Simulation summary

PBEsol predicts that HfV5Nb2Co4 in I4/mmm has a D_calc of 8.761 g/cm³, an average nearest-neighbour interatomic distance of 2.549 Å, a lattice parameter along the a axis of 4.238 Å, a lattice parameter c of 18.04 Å, an average nearest-neighbor distance around V (CN = 14) of 2.769 Å and an average nearest-neighbor distance around Hf (CN = 14) of 2.782 Å.

PBEsol predicts that InPd4Sc2Y in R-3m has an average DOS within approximately ±0.4 eV of the Fermi level of 0.592 states/eV per atom.

SCAN+rVV10 predicts that the neutral Cu_i defect in CrRbSe2 in R3m (28-atom supercell, referenced to the pure elements) (remark: doubtful: it includes the strain energy of another functional's geometry) has a formation energy E_f of 1.66 eV.

r2SCAN gives an As3BGa2(100) slab in I-4m2 (slab thickness = 3.8 Å) an average nearest-neighbour interatomic distance of 2.201 Å, a film thickness t from the outermost nuclear positions of 5.061 Å and a smallest interatomic separation of 1.984 Å.